MoNb3Se8 (space group Pmm2), -1.5% biaxial strain parallel to (010) by rev-vdW-DF2 -> a-axis lattice constant 3.365 angstrom, b-axis lattice constant 12.94 angstrom, c-axis lattice parameter 5.834 angstrom, density ρ 6.578 g/cc, average nearest-neighbor distance 2.576 angstrom, shortest Mo–neighbor distance in the first coordination shell 2.553 angstrom